First-principles data

Formula & Symmetry & Functional & Formation energy per atom [eV per atom] \\
\hline
Na2LuScSeS3 & Pm & AM05 & -1.83 \\